DFT results

WC run on Zr2Se (P6_3/mmc) finished: electronic density of states near the Fermi level (within about 0.4 eV) = 0.621 states/eV per atom
r²SCAN run on WGeSi (P4mm), Al_Si (next to 1 Ge, 4 Si and 5 W), 1/16 substitution finished: electronic density of states near the Fermi level (within about 0.4 eV) = 0.183 states/eV per atom
r²SCAN run on TiV2NiSi2 (R-3m) finished: electronic density of states near the Fermi level (within about 0.4 eV) = 0.908 states/eV per atom
GGA-PBEsol run on NbW3MoC5 (P3m1), V_C[0] (site 2 of 5), 40-atom supercell finished: electronic density of states near the Fermi level (within about 0.4 eV) = 0.294 states/eV per atom
HSE run on PdNiGe (P4/nmm) finished: electronic density of states near the Fermi level (within about 0.4 eV) = 0.149 states/eV per atom
r²SCAN run on Zr2Ti3NbN6 (Pm), V_Ti[0] (site 3 of 3), 24-atom supercell finished: electronic density of states near the Fermi level (within about 0.4 eV) = 0.340 states/eV per atom
GGA-PBEsol run on Co2ZnSn4 (R-3m) finished: electronic density of states near the Fermi level (within about 0.4 eV) = 0.566 states/eV per atom
r2SCAN+SOC run on ordered BaMg0.5Zn1.5Si2 (P-4m2), In_Zn (4-fold site), 1/12 substitution finished: electronic density of states near the Fermi level (within about 0.4 eV) = 0.215 states/eV per atom
r²SCAN run on Ba4Sb3 (I-43d), Cs_Ba, 1/16 substitution finished: electronic density of states near the Fermi level (within about 0.4 eV) = 0.991 states/eV per atom
r2SCAN+rVV10 run on Hf4Ni3P8 (P-4m2), Se_P (site 3 of 4), 12.5% Se-doped finished: electronic density of states near the Fermi level (within about 0.4 eV) = 0.370 states/eV per atom
rev-vdW-DF2 run on ScGe2BiTe5 (R3m) finished: electronic density of states near the Fermi level (within about 0.4 eV) = 0.235 states/eV per atom
r²SCAN run on Cu3Au-type TaIr3, Cu_Ir, 1/24 substitution finished: electronic density of states near the Fermi level (within about 0.4 eV) = 0.370 states/eV per atom
HISS run on Zr2PtPdGa2 (P-6m2) finished: electronic density of states near the Fermi level (within about 0.4 eV) = 0.502 states/eV per atom
GGA-PBEsol run on C14 Laves phase NbCo2, Ir_Co (site 1 of 2), 1/24 substitution finished: electronic density of states near the Fermi level (within about 0.4 eV) = 1.452 states/eV per atom, spin polarisation of the electronic states near the Fermi level = -3.78 %, total spin magnetic moment of the cell = 4.679 μ_B, maximum site-projected spin moment = 0.512 μ_B
HSE run on Sr2Au3AgAl4 (C222), Ga_Al (site 3 of 3), 1/12 substitution finished: electronic density of states near the Fermi level (within about 0.4 eV) = 0.397 states/eV per atom
r²SCAN run on TiCu4 (Pnma), (100) surface, 4.5 Å film finished: electronic density of states near the Fermi level (within about 0.4 eV) = 0.593 states/eV per atom